rubidium hexafluorophosphate [R-3m] by DFT (PBE) -> ρ 2.99 g cm⁻³, E_hull (compound itself excluded from the hull) -184 meV per atom, cohesion energy 4.19 eV atom⁻¹
AuVO4 [C2/c] by DFT (PBE) -> E_form -1.39 eV atom⁻¹